According to PET-OMat-S (machine-learned potential), germanium-site gallium (Ga(Ge)) (next to 3 Ag and 6 Y) in trigonal YAgGe (No. 157) (1 out of 9) has an energy of substitution of 0.65 eV.